Computed values

We ran harmonic transition-state theory on rev-vdW-DF2 on the reaction Al(acac)(CH3)* → Al(CH3)* + acac* on Mo(110) (acac: acetylacetonate) (remark: this method missed its lab check on barriers; DFT didn't follow the whole path) and found that its log10 of the forward rate coefficient in s⁻¹ at 200 °C is 5.9, its log10 of the forward rate coefficient in s⁻¹ at 300 °C is 7.2, its log10 of the forward rate coefficient in s⁻¹ at 400 °C is 8.1 and its log10 of the site-normalized backward rate constant in s⁻¹ at unit coverages, 300 °C is 9.1.
We ran harmonic transition-state theory on RPBE//rev-vdW-DF2 on the reaction Ru(EtCp)(dmpd)* → Ru(CH3C(CH)CHC(CH2)CH3)(EtCp)* + H* on Ru(0001) precovered with 3.8 NH per nm² (1.59 nm² cell, dmpd: 2,4-dimethylpentadienyl) (remark: may be too fast, as any rise to the separated fragments isn't counted; the reactant is unbound in this method, so this means little) and found that its log10 of the forward rate coefficient in s⁻¹ at 200 °C is -1.0, its log10 of the forward rate coefficient in s⁻¹ at 300 °C is 1.4 and its log10 of the forward rate coefficient in s⁻¹ at 400 °C is 3.0.
We ran harmonic transition-state theory on r²SCAN+rVV10//rev-vdW-DF2 on the reaction N2H4* + F* → NH2NH* + HF* on Ir(111) precovered with 7.8 F per nm² (1.03 nm² cell) (remark: the same calculation in rev-vdW-DF2 missed its lab check on clean surfaces' barriers; a lower minimum lies just before the saddle; may be too fast, as any rise to the separated fragments isn't counted) and found that its log10 of the forward reaction rate per site in s⁻¹ at unit coverages and 200 °C is 7.9, its log10 of the forward reaction rate per site in s⁻¹ at unit coverages and 300 °C is 8.8 and its log10 of the forward reaction rate per site in s⁻¹ at unit coverages and 400 °C is 9.5.
We ran harmonic transition-state theory on optB88-vdW//rev-vdW-DF2 on cyclo[CH(CH$_{2}$CH$_{3}$)CH$_{2}$CH$_{2}$CH$_{2}$CH$_{2}$]* to cyclo[C(CH$_{2}$CH$_{3}$)CH$_{2}$CH$_{2}$CH$_{2}$CH$_{2}$]* + H* over Ni-terminated δ-Ni$_{2}$Si(100) (axes b < a < c) (remark: the same calculation in rev-vdW-DF2 missed its lab check on barriers) and found that its log10 of the forward rate coefficient in s⁻¹ at 200 °C is 2.4, its log10 of the forward rate coefficient in s⁻¹ at 300 °C is 4.1, its log10 of the forward rate coefficient in s⁻¹ at 400 °C is 5.3, its log10 of the site-normalized backward rate constant in s⁻¹ at unit coverages, 300 °C is 8.7 and its log10 of the reactive sticking coefficient at 300 °C is -4.3.